Relaxed structures from a DFT study of Re on Al's site in YAl3N4 (Cm)

They can include metastable forms and reference structures, such as a clean host or a free molecule. Learned potentials proposed many of the starting structures, and made any amorphous part.

A periodic cell (Al26N36ReY9, charge +1, atomic moments summing to 2.6 μB), relaxed in r2SCAN with forces of up to 0.25 eV/Å left:
72
Lattice="0 -9.8123 0 9.1326 0 5.0285 -8.6343 -4.9061 5.0669" pbc="T T T"
N 0.168 -8.169 1.309
N 0.148 -4.916 1.342
N 0.168 -1.663 1.309
Al 1.882 -8.173 1.996
Al 1.881 -1.655 1.997
Al 1.858 -4.914 2.072
Al -1.313 -8.143 2.412
Al -1.352 -4.915 2.429
Al -1.313 -1.686 2.413
N -1.162 -9.821 3.349
N 4.691 -8.178 3.436
N -1.22 -6.537 3.439
N 4.721 -4.915 3.416
N -1.22 -3.293 3.439
N 4.69 -1.65 3.436
N 1.248 -8.12 3.885
N 1.245 -1.705 3.887
N -4.59 -9.82 3.989
N -4.636 -6.543 3.952
N 1.302 -4.913 3.951
N -4.638 -3.284 3.952
Al -5.492 -11.455 4.482
Al -5.492 -8.185 4.483
Al 6.309 -8.188 4.467
Al 0.364 -6.483 4.477
Al -5.521 -4.915 4.458
Al 6.321 -4.915 4.45
Al 0.363 -3.345 4.478
Al 6.308 -1.641 4.467
Re 0.542 -9.818 4.603
Y -2.654 -9.82 5.028
Y -2.727 -6.545 5.045
Y 3.24 -4.916 5.036
Y -2.729 -3.287 5.045
Y 3.191 -11.422 5.056
Y 3.192 -8.222 5.056
N -2.557 -11.451 6.385
N 3.454 -9.823 6.427
N -2.558 -8.191 6.387
N 3.363 -6.565 6.365
N -2.565 -4.916 6.398
N 3.362 -3.266 6.366
N -5.803 -11.451 6.515
N -5.803 -8.189 6.516
N 6.06 -8.174 6.5
N 0.106 -6.549 6.507
N -5.806 -4.914 6.516
N 6.023 -4.914 6.481
N 0.106 -3.282 6.507
N 6.061 -1.656 6.5
N 0.143 -9.822 6.604
Al 5.135 -9.822 7.136
Al 5.066 -6.553 7.114
Al -0.87 -4.916 7.149
Al 5.066 -3.275 7.114
Al -0.889 -11.513 7.173
Al -0.889 -8.129 7.173
Al -4.04 -11.449 7.505
Al 1.988 -9.821 7.541
Al -4.042 -8.193 7.505
Al 1.901 -6.55 7.494
Al -4.038 -4.914 7.52
Al 1.9 -3.28 7.494
N 2.033 -11.46 8.482
N 2.034 -8.182 8.481
N 1.996 -4.915 8.471
N -1.431 -11.464 9.012
N -1.431 -8.176 9.013
N -1.442 -4.914 9.008
Y 0.516 -11.444 10.068
Y 0.516 -8.2 10.067
Y 0.491 -4.916 10.081

A periodic cell (Al26N36ReY9, charge +3, atomic moments summing to 0.9 μB), relaxed in r2SCAN with forces of up to 0.28 eV/Å left:
72
Lattice="0 -9.8123 0 9.1326 0 5.0285 -8.6343 -4.9061 5.0669" pbc="T T T"
N 0.175 -8.135 1.313
N 0.148 -4.892 1.315
N 0.176 -1.649 1.34
Al 1.878 -8.172 1.999
Al 1.901 -1.626 1.965
Al 1.839 -4.902 2.085
Al -1.311 -8.066 2.385
Al -1.342 -4.899 2.412
Al -1.324 -1.724 2.393
N -1.182 -9.779 3.351
N -1.212 -6.507 3.436
N 4.704 -4.902 3.426
N 4.687 -1.641 3.448
N 4.676 -8.166 3.461
N -1.189 -3.279 3.451
N 1.196 -11.415 3.935
N -4.739 -9.815 3.918
N 1.179 -8.181 3.931
N -4.617 -6.514 3.968
N 1.306 -4.913 3.971
N -4.615 -3.303 3.97
Al 6.312 -4.904 4.437
Al 6.317 -1.635 4.444
Re 0.371 -9.858 4.522
Al 6.305 -8.173 4.459
Al 0.343 -6.473 4.499
Al -5.523 -4.909 4.458
Al 0.346 -3.386 4.53
Al -5.483 -11.554 4.592
Al -5.481 -8.079 4.582
Y -2.758 -9.808 5.021
Y 9.122 -9.804 5.029
Y 3.164 -8.192 5.048
Y -2.714 -6.502 5.049
Y 3.255 -4.928 5.064
Y -2.715 -3.303 5.051
Y 3.21 -1.66 5.052
N -0.214 -9.805 6.256
N 3.514 -9.836 6.326
N -2.649 -8.176 6.35
N -2.64 -11.444 6.357
N 3.371 -6.583 6.385
N -2.56 -4.9 6.435
N 3.37 -3.267 6.387
N 6.092 -8.156 6.504
N 0.09 -6.554 6.508
N -5.809 -4.9 6.524
N 6.027 -4.903 6.48
N 0.095 -3.262 6.51
N 6.089 -1.658 6.504
N -5.816 -11.452 6.557
N -5.815 -8.165 6.551
Al 5.212 -9.811 7.034
Al -0.972 -11.535 7.137
Al -0.979 -8.088 7.123
Al 5.075 -6.544 7.123
Al 5.072 -3.283 7.127
Al -0.867 -4.909 7.172
Al -4.068 -11.442 7.534
Al -4.067 -8.181 7.528
Al 1.9 -6.558 7.504
Al -4.037 -4.898 7.541
Al 1.902 -3.271 7.51
Al 2.664 -9.822 7.913
N 2.093 -11.479 8.523
N 2.088 -8.166 8.521
N 1.987 -4.915 8.474
N -1.444 -11.449 8.972
N -1.44 -8.173 8.967
N -1.439 -4.903 9.024
Y 0.505 -11.416 10.031
Y 0.505 -8.179 10.037

A periodic cell (Al26N36ReY9, charge +4), relaxed in r2SCAN with forces of up to 0.36 eV/Å left:
72
Lattice="0 -9.8123 0 9.1326 0 5.0285 -8.6343 -4.9061 5.0669" pbc="T T T"
N 0.188 -8.201 1.344
N 0.156 -4.907 1.347
N 0.187 -1.616 1.345
N 2.972 -9.811 1.917
Al 1.827 -4.908 2.117
Al 1.79 -8.053 2.198
Al 1.788 -1.765 2.199
Al -1.332 -4.908 2.436
Al -1.301 -8.196 2.461
Al -1.301 -1.621 2.463
Re 4.652 -9.811 2.59
N -1.196 -9.814 3.441
N -1.23 -6.552 3.427
N 4.706 -4.908 3.441
N -1.233 -3.267 3.43
N 4.804 -8.177 3.459
N 4.807 -1.635 3.459
Al -5.462 -4.909 3.809
N -4.614 -6.551 3.891
N -4.62 -3.263 3.889
N -4.613 -9.813 3.965
N 1.278 -8.154 4.021
N 1.261 -4.908 3.974
N 1.274 -1.662 4.02
Al -5.53 -11.443 4.43
Al -5.529 -8.183 4.432
Al 0.393 -9.814 4.506
Al 0.371 -6.529 4.482
Al 6.333 -4.908 4.465
Al 0.369 -3.288 4.484
Al 6.442 -8.153 4.563
Al 6.443 -1.662 4.563
Y -2.675 -9.814 5.048
Y -2.72 -6.55 4.999
Y 3.187 -4.912 5.05
Y -2.727 -3.261 4.998
Y 3.203 -11.47 5.085
Y -8.607 -11.44 5.067
Y -8.608 -8.187 5.066
Y 3.206 -8.165 5.088
Y -8.588 -4.909 5.053
N -2.608 -11.495 6.393
N 3.349 -9.819 6.379
N -2.607 -8.132 6.392
N 3.369 -6.544 6.404
N 3.367 -3.279 6.401
N 0.055 -9.814 6.515
N 6.05 -8.197 6.476
N 0.051 -6.543 6.496
N -2.597 -4.907 6.475
N 6.037 -4.907 6.474
N 0.053 -3.274 6.496
N 6.053 -1.621 6.478
N -5.818 -11.457 6.552
N -5.818 -8.171 6.555
Al -0.888 -11.45 7.143
Al 5.069 -9.816 7.128
Al -0.888 -8.179 7.143
Al 5.127 -6.575 7.052
Al 5.125 -3.24 7.052
Al -0.732 -4.908 7.177
Al 1.814 -6.6 7.433
Al 1.815 -3.219 7.433
Al -4.088 -11.357 7.453
Al 1.838 -9.815 7.481
Al -4.086 -8.27 7.453
N 1.913 -4.91 8.345
N 1.986 -11.448 8.455
N 1.987 -8.184 8.456
N -1.423 -11.453 9.014
N -1.424 -8.174 9.013
N -1.442 -4.907 8.993

A periodic cell (Al26N36ReY9, charge +2), relaxed in r2SCAN with forces of up to 0.12 eV/Å left:
72
Lattice="0 -9.8123 0 9.1326 0 5.0285 -8.6343 -4.9061 5.0669" pbc="T T T"
Y 0.044 -9.813 0.048
N 0.167 -8.154 1.362
N 0.133 -4.906 1.358
N 0.167 -1.66 1.363
N 2.821 -9.814 1.625
Al 1.825 -4.905 2.106
Al 1.807 -8.076 2.17
Al 1.807 -1.735 2.169
Re 4.533 -9.81 2.525
Al -1.319 -8.168 2.47
Al -1.341 -4.907 2.471
Al -1.319 -1.646 2.471
N 4.761 -8.083 3.323
N 4.766 -1.73 3.322
N -1.147 -9.813 3.409
N 4.715 -4.908 3.422
N -1.231 -6.546 3.479
N -1.231 -3.271 3.48
N -4.617 -9.812 3.97
N 7.22 -9.811 4.016
N 1.317 -8.146 4.014
N -4.623 -6.54 3.967
N 1.274 -4.906 3.973
N -4.623 -3.275 3.968
N 1.315 -1.664 4.014
Al -5.509 -4.907 4.3
Al -5.518 -11.438 4.472
Al 0.438 -9.812 4.492
Al -5.519 -8.188 4.473
Al 6.392 -8.156 4.519
Al 0.399 -6.533 4.511
Al 6.325 -4.907 4.463
Al 0.398 -3.279 4.511
Al 6.391 -1.657 4.517
Y -2.653 -9.813 4.985
Y 3.29 -8.197 5.037
Y 3.209 -4.906 5.045
Y 3.29 -1.619 5.032
Y -8.618 -11.435 5.059
Y -8.62 -8.19 5.059
Y -2.716 -6.496 5.088
Y -2.715 -3.315 5.09
N -2.549 -8.185 6.348
N -2.549 -11.44 6.351
N 3.349 -9.816 6.396
N 3.37 -6.557 6.384
N 3.371 -3.256 6.384
N -5.823 -11.432 6.532
N 0.106 -9.812 6.518
N -5.822 -8.192 6.532
N 6.024 -8.176 6.489
N 0.111 -6.542 6.534
N 6.031 -4.907 6.498
N 0.11 -3.271 6.533
N 6.026 -1.639 6.491
N -2.47 -4.908 6.592
Al -0.855 -11.439 7.133
Al 5.058 -9.814 7.133
Al -0.855 -8.186 7.133
Al 5.08 -6.54 7.117
Al 5.08 -3.273 7.117
Al -0.716 -4.907 7.233
Al -4.051 -11.351 7.415
Al -4.049 -8.275 7.416
Al 1.867 -9.815 7.494
Al 1.88 -6.576 7.482
Al 1.881 -3.241 7.482
N 2.009 -11.446 8.484
N 2.009 -8.185 8.484
N 1.97 -4.909 8.451
N -1.428 -11.449 9.005
N -1.428 -8.176 9.003

A periodic cell (Al26N36ReY9, charge +2, atomic moments summing to 1.8 μB), relaxed in r2SCAN with forces of up to 0.33 eV/Å left:
72
Lattice="0 -9.8123 0 9.1326 0 5.0285 -8.6343 -4.9061 5.0669" pbc="T T T"
Y 0.045 -9.813 0.03
N 0.162 -8.16 1.35
N 0.16 -1.653 1.349
N 0.156 -4.907 1.354
Al 1.808 -8.082 2.141
Al 1.845 -4.905 2.106
Al 1.808 -1.727 2.139
Re 4.496 -9.811 2.489
Al -1.321 -8.177 2.458
Al -1.326 -4.907 2.455
Al -1.321 -1.636 2.458
N -1.174 -9.813 3.424
N 4.769 -8.121 3.426
N 4.718 -4.907 3.447
N 4.772 -1.69 3.425
N -1.21 -6.546 3.452
N -1.21 -3.268 3.452
N -4.619 -9.813 3.975
N 1.307 -8.16 3.988
N -4.61 -6.541 3.969
N 1.288 -4.906 3.97
N -4.612 -3.274 3.97
N 1.306 -1.652 3.986
Al -5.498 -4.908 4.323
Al -5.515 -11.444 4.471
Al 0.421 -9.813 4.482
Al -5.514 -8.182 4.47
Al 6.405 -8.162 4.518
Al 0.403 -6.533 4.49
Al 6.336 -4.906 4.475
Al 0.403 -3.28 4.49
Al 6.405 -1.649 4.517
Y -2.668 -9.813 5.019
Y -8.612 -11.431 5.061
Y -8.611 -8.194 5.06
Y 3.233 -8.168 5.08
Y -2.687 -6.536 5.058
Y 3.21 -4.911 5.059
Y -2.688 -3.274 5.057
Y 3.232 -1.651 5.076
N -2.566 -11.449 6.382
N 3.365 -9.818 6.391
N -2.566 -8.176 6.381
N 3.372 -6.545 6.404
N 3.37 -3.274 6.402
N -5.805 -11.441 6.543
N 0.103 -9.812 6.514
N -5.805 -8.183 6.543
N 6.033 -8.177 6.493
N 0.097 -6.538 6.521
N -2.544 -4.906 6.503
N 6.039 -4.906 6.501
N 0.097 -3.275 6.521
N 6.034 -1.638 6.495
N -5.826 -4.907 6.575
Al -0.859 -11.441 7.14
Al 5.071 -9.814 7.137
Al -0.859 -8.184 7.141
Al 5.09 -6.541 7.122
Al 5.088 -3.272 7.122
Al -0.77 -4.907 7.202
Al -4.046 -11.377 7.469
Al 1.876 -9.815 7.494
Al -4.046 -8.248 7.47
Al 1.872 -6.561 7.489
Al 1.872 -3.255 7.49
N 2.009 -11.448 8.479
N 2.009 -8.182 8.478
N 1.988 -4.909 8.457
N -1.417 -11.443 9.011
N -1.417 -8.18 9.012
N -1.399 -4.905 9.047

A periodic cell (Al26N36ReY9), relaxed in r2SCAN with forces of up to 0.39 eV/Å left:
72
Lattice="0 -9.8123 0 9.1326 0 5.0285 -8.6343 -4.9061 5.0669" pbc="T T T"
N 0.122 -1.711 1.345
N 0.138 -8.137 1.355
N 0.134 -4.918 1.368
Al 1.786 -8.081 2.149
Al 1.837 -4.92 2.106
Al 1.771 -1.773 2.129
Re 4.201 -9.784 2.453
Al -1.343 -8.16 2.464
Al -1.354 -4.914 2.486
Al -1.352 -1.666 2.459
N 4.819 -1.719 3.332
N -1.16 -9.823 3.391
N 4.876 -8.07 3.354
N 4.733 -4.9 3.436
N -1.265 -6.541 3.502
N -1.258 -3.285 3.497
N -4.639 -9.818 3.934
N -4.614 -6.554 3.941
N 7.333 -9.812 4.041
N 1.262 -8.147 3.987
N 1.274 -4.911 3.973
N -4.617 -3.284 3.952
N 1.277 -1.673 3.973
Al -5.511 -4.921 4.32
Al -5.504 -11.457 4.447
Al -5.509 -8.183 4.447
Al 6.426 -8.172 4.448
Al 6.404 -1.628 4.438
Al 0.418 -9.816 4.47
Al 0.374 -6.536 4.511
Al 6.344 -4.904 4.466
Al 0.379 -3.286 4.508
Y -2.682 -9.798 4.948
Y 3.288 -8.212 4.925
Y 3.281 -1.611 4.949
Y -8.602 -11.437 5.049
Y 3.221 -4.908 5.044
Y -8.499 -4.921 5.128
Y -2.727 -13.13 5.178
Y -2.738 -6.469 5.183
N -2.526 -11.381 6.344
N 3.368 -9.809 6.337
N -2.534 -8.218 6.341
N 3.377 -6.581 6.339
N -5.989 -4.948 6.399
N 3.381 -3.241 6.352
N -5.801 -11.449 6.539
N 0.135 -9.81 6.498
N -5.81 -8.208 6.53
N 6.045 -8.177 6.48
N 0.114 -6.548 6.52
N 6.033 -4.91 6.487
N 0.12 -3.257 6.521
N 6.034 -1.642 6.477
N -2.498 -4.884 6.628
Al -0.837 -11.421 7.122
Al 5.062 -9.814 7.084
Al -0.844 -8.192 7.117
Al 5.078 -6.563 7.102
Al 5.08 -3.264 7.107
Al -0.774 -4.901 7.233
Al 1.891 -6.576 7.442
Al -3.988 -11.376 7.467
Al 1.907 -9.811 7.455
Al -4 -8.244 7.458
Al 1.892 -3.246 7.451
N 1.997 -4.912 8.401
N 2.022 -11.444 8.464
N 2.014 -8.184 8.468
N -1.38 -11.415 8.997
N -1.408 -8.189 8.988
Y 0.507 -8.218 10.064

A periodic cell (Al26N36ReY9, atomic moments summing to 1.6 μB), relaxed in r2SCAN with forces of up to 0.21 eV/Å left:
72
Lattice="0 -9.8123 0 9.1326 0 5.0285 -8.6343 -4.9061 5.0669" pbc="T T T"
N 0.134 -8.215 1.312
N 0.133 -1.606 1.312
N 0.131 -4.909 1.378
Al 1.853 -8.218 2.068
Al 1.837 -4.908 2.093
Al 1.852 -1.599 2.068
Al -1.32 -8.174 2.463
Al -1.357 -4.909 2.466
Al -1.321 -1.646 2.464
Re 4.877 -9.814 2.8
N -1.193 -9.815 3.416
N 4.742 -4.91 3.383
N 4.756 -7.942 3.465
N -1.223 -6.548 3.455
N -1.226 -3.272 3.458
N 4.756 -1.877 3.466
N 6.976 -9.812 3.864
N 1.278 -8.175 3.935
N 1.276 -1.639 3.934
N -4.611 -9.812 3.973
N -4.672 -6.531 3.957
N 1.295 -4.907 3.962
N -4.671 -3.28 3.957
Al 0.407 -9.813 4.449
Al 6.346 -4.907 4.435
Al -5.52 -11.438 4.465
Al -5.521 -8.188 4.466
Al 6.309 -8.079 4.54
Al 0.408 -6.547 4.465
Al -5.573 -4.906 4.519
Al 0.408 -3.268 4.466
Al 6.308 -1.736 4.539
Y 3.22 -11.413 5.015
Y -2.664 -9.816 5.023
Y 8.976 -9.816 4.975
Y 3.221 -8.214 5.016
Y -2.753 -6.523 5.043
Y 3.252 -4.907 5.011
Y -2.755 -3.296 5.046
Y -8.583 -11.442 5.082
Y -8.584 -8.19 5.082
N -2.545 -11.458 6.37
N 3.339 -9.815 6.43
N -2.546 -8.174 6.369
N 3.355 -6.546 6.367
N -2.413 -4.911 6.387
N 3.355 -3.27 6.366
N -5.839 -11.439 6.496
N 0.104 -9.814 6.499
N -5.838 -8.19 6.496
N 6.032 -8.167 6.517
N 0.149 -6.56 6.509
N -5.844 -4.909 6.52
N 6.018 -4.907 6.488
N 0.15 -3.255 6.51
N 6.033 -1.649 6.517
Al -0.845 -11.451 7.133
Al 5.051 -9.813 7.12
Al -0.845 -8.176 7.133
Al 5.042 -6.533 7.124
Al -0.716 -4.908 7.079
Al 5.043 -3.281 7.124
Al -4.068 -11.376 7.431
Al -4.068 -8.254 7.432
Al 1.858 -9.815 7.498
Al 1.9 -6.555 7.497
Al 1.901 -3.262 7.497
N 2.004 -11.445 8.478
N 2.004 -8.185 8.479
N 1.933 -4.909 8.503
N -1.371 -11.435 9.017
N -1.371 -8.19 9.015

A periodic cell (Al26N36ReY9, atomic moments summing to 3.3 μB), relaxed in r2SCAN with forces of up to 0.20 eV/Å left:
72
Lattice="0 -9.8123 0 9.1326 0 5.0285 -8.6343 -4.9061 5.0669" pbc="T T T"
Y 0.085 -0.005 0.048
N 0.116 -8.134 1.34
N 0.116 -1.688 1.34
N 0.142 -4.912 1.364
Al 1.807 -8.145 2.091
Al 1.845 -4.91 2.095
Al 1.808 -1.67 2.09
Re 4.428 -9.82 2.509
Al -1.347 -8.161 2.454
Al -1.347 -4.911 2.462
Al -1.346 -1.658 2.456
N -1.183 -9.815 3.403
N 4.81 -8.03 3.423
N 4.736 -4.91 3.42
N 4.81 -1.791 3.426
N -1.241 -6.539 3.468
N -1.24 -3.282 3.467
N -4.627 -9.814 3.946
N 1.272 -8.159 3.952
N -4.624 -6.537 3.96
N 1.289 -4.908 3.963
N -4.626 -3.282 3.961
N 1.269 -1.657 3.95
Al -5.54 -4.91 4.411
Al 6.348 -4.909 4.449
Al -5.508 -11.452 4.46
Al 0.415 -9.814 4.453
Al -5.508 -8.178 4.46
Al 6.406 -8.158 4.48
Al 0.392 -6.538 4.478
Al 0.392 -3.28 4.478
Al 6.408 -1.66 4.483
Y -8.594 -11.427 5.048
Y -2.679 -9.814 4.988
Y -8.593 -8.208 5.048
Y 3.235 -8.191 4.982
Y 3.234 -4.912 5.032
Y 3.231 -1.626 4.98
Y -2.715 -6.513 5.114
Y -2.713 -3.301 5.109
N -2.539 -11.424 6.361
N 3.371 -9.816 6.351
N -2.539 -8.205 6.363
N 3.373 -6.559 6.36
N -6.016 -4.907 6.421
N 3.373 -3.26 6.359
N -5.815 -11.443 6.519
N 0.123 -9.814 6.495
N -5.817 -8.187 6.52
N 6.032 -8.173 6.489
N 0.123 -6.553 6.511
N -2.475 -4.905 6.512
N 6.03 -4.909 6.485
N 0.125 -3.264 6.51
N 6.034 -1.645 6.491
Al -0.839 -11.439 7.124
Al 5.065 -9.816 7.1
Al -0.84 -8.19 7.125
Al 5.069 -6.545 7.116
Al 5.068 -3.272 7.115
Al -0.756 -4.908 7.192
Al -4.028 -11.385 7.46
Al 1.9 -9.815 7.463
Al -4.03 -8.246 7.459
Al 1.894 -6.562 7.462
Al 1.895 -3.255 7.463
N 1.981 -4.909 8.424
N 2.025 -11.445 8.46
N 2.024 -8.185 8.459
N -1.378 -11.431 8.998
N -1.379 -8.198 8.999
N -1.359 -4.908 9.063

A periodic cell (Al26N36ReY9, charge -2), relaxed in r2SCAN with forces of up to 0.20 eV/Å left:
72
Lattice="0 -9.8123 0 9.1326 0 5.0285 -8.6343 -4.9061 5.0669" pbc="T T T"
N 0.136 -8.127 1.39
N 0.12 -4.912 1.392
N 0.131 -1.699 1.387
Al 1.843 -8.106 2.143
Al 1.844 -4.908 2.106
Al 1.84 -1.71 2.136
Al -1.339 -8.159 2.498
Al -1.371 -4.912 2.504
Al -1.34 -1.667 2.499
N -1.19 -9.819 3.44
N 4.756 -4.908 3.419
N 4.888 -8.087 3.472
N -1.28 -6.528 3.522
N -1.278 -3.297 3.523
N 4.889 -1.725 3.467
N -4.633 -9.815 3.936
N -4.631 -6.567 3.883
N -4.634 -3.256 3.885
N 1.212 -8.139 3.996
N 1.276 -4.908 3.981
N 1.217 -1.675 3.99
Al -5.506 -4.911 4.285
Al -5.505 -11.449 4.444
Al -5.505 -8.182 4.441
Al 0.396 -9.815 4.489
Al 6.424 -8.199 4.474
Al 0.356 -6.529 4.524
Al 6.361 -4.907 4.456
Al 0.358 -3.288 4.523
Al 6.425 -1.616 4.473
Y 3.265 -8.242 4.876
Y 3.264 -1.581 4.872
Y -2.702 -9.816 5.011
Y 3.247 -4.908 5.018
Y -8.579 -11.437 5.071
Y -8.58 -8.203 5.069
Y -8.426 -4.911 5.144
Y -2.791 -13.141 5.186
Y -2.79 -6.479 5.187
N -6.173 -4.916 6.16
N 3.389 -9.819 6.336
N 3.377 -6.601 6.298
N 3.381 -3.214 6.3
N -2.526 -11.416 6.382
N -2.525 -8.21 6.38
N -5.814 -11.41 6.52
N 0.133 -9.814 6.515
N -5.813 -8.218 6.522
N 6.075 -8.188 6.519
N 0.123 -6.555 6.531
N 6.026 -4.91 6.48
N 0.125 -3.258 6.53
N 6.074 -1.631 6.52
N -2.467 -4.904 6.569
Al -0.832 -11.442 7.142
Al 5.083 -9.817 7.091
Al -0.832 -8.185 7.141
Al 5.076 -6.586 7.076
Al 5.078 -3.234 7.076
Re -4.605 -4.905 7.214
Al -0.789 -4.905 7.246
Al 1.917 -9.817 7.447
Al 1.901 -6.576 7.42
Al 1.903 -3.243 7.421
Al -3.984 -11.454 7.525
Al -3.983 -8.176 7.523
N 2.008 -4.91 8.339
N 2.023 -11.446 8.457
N 2.023 -8.187 8.456
N -1.349 -11.421 9.016
N -1.351 -8.204 9.016
N -1.255 -4.907 9.123

A periodic cell (Al26N36ReY9, charge -2, atomic moments summing to 1.7 μB), relaxed in r2SCAN with forces of up to 0.22 eV/Å left:
72
Lattice="0 -9.8123 0 9.1326 0 5.0285 -8.6343 -4.9061 5.0669" pbc="T T T"
N 0.154 -8.158 1.402
N 0.112 -4.928 1.388
N 0.068 -1.763 1.365
Al 1.881 -8.157 2.144
Al 1.832 -4.91 2.099
Al 1.779 -1.736 2.086
Al -1.33 -8.165 2.498
Al -1.376 -4.919 2.499
Al -1.38 -1.685 2.481
N -1.19 -9.838 3.424
N 4.751 -4.93 3.411
N 4.81 -1.763 3.437
N 4.939 -8.051 3.469
N -1.285 -6.536 3.525
N -1.281 -3.306 3.518
N -4.633 -9.805 3.929
N -4.619 -6.558 3.91
N -4.651 -3.262 3.901
N 1.204 -8.142 4.005
N 1.275 -4.908 3.976
N 1.241 -1.672 3.952
N 7.378 -0.012 4.066
Al -5.503 -11.44 4.438
Al -5.521 -4.915 4.361
Al 6.358 -4.92 4.447
Al 6.389 -1.624 4.436
Al 0.4 -9.816 4.473
Al -5.507 -8.172 4.451
Al 6.46 -8.188 4.488
Al 0.358 -6.532 4.521
Al 0.364 -3.283 4.51
Y 3.268 -8.219 4.857
Y 3.251 -1.591 4.911
Y -2.699 -9.793 4.995
Y 3.245 -4.91 5.014
Y -8.539 -11.462 5.085
Y -2.787 -13.115 5.183
Y -2.772 -6.438 5.206
Y -8.426 -4.949 5.167
N -6.161 -5.06 6.243
N 3.382 -9.786 6.324
N 3.38 -6.592 6.307
N 3.376 -3.232 6.311
N -2.513 -11.388 6.374
N -2.537 -8.189 6.364
N -5.831 -11.398 6.491
N 0.132 -9.806 6.504
N -5.819 -8.213 6.526
N 6.079 -8.18 6.516
N 0.127 -6.546 6.532
N 6.022 -4.91 6.479
N 0.151 -3.24 6.526
N 6.033 -1.636 6.506
N -2.42 -4.851 6.598
Al -0.821 -11.431 7.143
Al 5.073 -9.805 7.083
Al -0.839 -8.178 7.123
Al 5.074 -6.578 7.093
Al 5.063 -3.249 7.089
Re -4.474 -14.554 7.297
Al -0.742 -4.886 7.255
Al 1.916 -9.798 7.442
Al 1.907 -6.567 7.43
Al 1.913 -3.242 7.438
Al -4 -11.449 7.487
Al -4.003 -8.215 7.509
N 2.031 -11.428 8.444
N 2.001 -4.907 8.364
N 2.023 -8.175 8.461
N -1.313 -11.414 9.026
N -1.388 -8.201 8.989
Y 0.513 -8.243 10.064

A periodic cell (Al26N36ReY9, charge -4, atomic moments summing to 1.5 μB), relaxed in r2SCAN with forces of up to 0.31 eV/Å left:
72
Lattice="0 -9.8123 0 9.1326 0 5.0285 -8.6343 -4.9061 5.0669" pbc="T T T"
N 0.111 -8.132 1.421
N 0.096 -4.913 1.413
N 0.108 -1.699 1.419
Al 1.896 -8.244 2.115
Al 1.831 -4.909 2.105
Al 1.896 -1.576 2.111
Al -1.346 -8.154 2.53
Al -1.403 -4.91 2.513
Al -1.346 -1.668 2.53
N 4.762 -4.911 3.398
N -1.24 -9.817 3.477
N 4.918 -8.025 3.544
N -1.31 -6.511 3.535
N -1.309 -3.31 3.537
N 4.918 -1.794 3.54
N -4.646 -9.812 3.925
N -4.652 -6.573 3.862
N -4.657 -3.244 3.863
N 1.141 -11.482 4.008
N 1.14 -8.143 4.014
N 1.27 -4.907 3.99
N 7.387 -9.814 4.081
Al -5.524 -4.908 4.333
Al -5.516 -11.451 4.443
Al -5.515 -8.174 4.441
Al 6.372 -4.908 4.447
Al 0.357 -9.814 4.507
Al 6.447 -8.191 4.514
Al 0.332 -6.531 4.531
Al 0.333 -3.284 4.53
Al 6.446 -1.626 4.513
Y 3.215 -8.242 4.826
Y 3.214 -1.57 4.818
Y -2.741 -9.814 5.044
Y 3.257 -4.904 5.009
Y -8.543 -11.445 5.105
Y -8.543 -8.194 5.102
Y -2.835 -13.172 5.211
Y -2.834 -6.454 5.214
Y -8.377 -4.915 5.163
N -6.261 -4.914 6.061
N 3.378 -9.815 6.316
N 3.375 -6.607 6.272
N 3.376 -3.2 6.272
N -2.523 -11.43 6.393
N -2.522 -8.199 6.393
N -5.84 -11.4 6.492
N 0.117 -9.813 6.536
N -5.835 -8.228 6.496
N 6.076 -8.188 6.541
N 0.133 -6.563 6.544
N 6.006 -4.907 6.47
N 0.133 -3.25 6.541
N 6.074 -1.626 6.541
N -2.402 -4.905 6.582
Al 5.067 -9.814 7.084
Al 5.057 -6.594 7.071
Al 5.057 -3.22 7.071
Al -0.83 -11.449 7.158
Al -0.829 -8.177 7.157
Re -4.545 -4.905 7.308
Al -0.75 -4.907 7.266
Al 1.913 -9.815 7.441
Al 1.913 -6.573 7.407
Al 1.913 -3.239 7.406
Al -4.007 -11.479 7.517
Al -4.005 -8.157 7.518
N 1.998 -4.905 8.285
N 2.019 -11.44 8.448
N 2.02 -8.187 8.447
N -1.312 -11.415 9.039
N -1.313 -8.212 9.039

A periodic cell (Al26N36ReY9, charge -3, atomic moments summing to 0.7 μB), relaxed in r2SCAN with forces of up to 0.17 eV/Å left:
72
Lattice="0 -9.8123 0 9.1326 0 5.0285 -8.6343 -4.9061 5.0669" pbc="T T T"
N 0.118 -8.132 1.4
N 0.114 -4.915 1.4
N 0.108 -1.701 1.389
Al 1.856 -8.206 2.136
Al 1.84 -4.919 2.108
Al 1.847 -1.653 2.108
Al -1.343 -8.157 2.512
Al -1.383 -4.911 2.508
Al -1.35 -1.667 2.507
N 4.763 -4.897 3.409
N -1.213 -9.822 3.455
N 4.897 -8.05 3.513
N -1.293 -6.518 3.522
N -1.287 -3.3 3.525
N 4.906 -1.737 3.481
N -4.64 -9.819 3.93
N -4.642 -6.583 3.862
N -4.645 -3.257 3.874
N 1.169 -8.143 3.999
N 1.274 -4.91 3.986
N 1.194 -1.671 3.979
Al -5.506 -4.926 4.33
Al -5.505 -11.459 4.445
Al -5.507 -8.182 4.435
Al 0.38 -9.816 4.492
Al 6.435 -8.192 4.492
Al 0.343 -6.532 4.525
Al 6.369 -4.902 4.451
Al 0.353 -3.282 4.52
Al 6.439 -1.611 4.481
Y 3.25 -1.562 4.844
Y 3.23 -8.241 4.855
Y -2.719 -9.821 5.023
Y 3.253 -4.9 5.016
Y -8.563 -11.441 5.085
Y -8.563 -8.207 5.077
Y -8.391 -4.914 5.146
Y -2.807 -13.161 5.195
Y -2.816 -6.47 5.196
N -6.216 -4.917 6.116
N 3.385 -9.814 6.327
N 3.381 -6.6 6.28
N 3.385 -3.196 6.279
N -2.521 -11.425 6.388
N -2.518 -8.209 6.382
N -5.815 -11.424 6.521
N 0.129 -9.816 6.519
N -5.822 -8.224 6.517
N 6.077 -8.188 6.527
N 0.141 -6.56 6.536
N 6.021 -4.907 6.47
N 0.143 -3.248 6.528
N 6.072 -1.629 6.521
N -2.408 -4.906 6.558
Al -0.825 -11.446 7.146
Al 5.077 -9.814 7.084
Al -0.824 -8.179 7.142
Al 5.07 -6.59 7.07
Al 5.069 -3.228 7.074
Al -0.755 -4.904 7.248
Re -4.559 -4.906 7.262
Al 1.917 -9.819 7.444
Al 1.917 -6.572 7.414
Al 1.919 -3.239 7.413
Al -3.985 -11.454 7.528
Al -3.989 -8.16 7.511
N 2.014 -4.904 8.307
N 2.023 -8.189 8.449
N 2.026 -11.443 8.457
N -1.332 -11.413 9.023
N -1.335 -8.201 9.02
N -1.244 -14.712 9.13
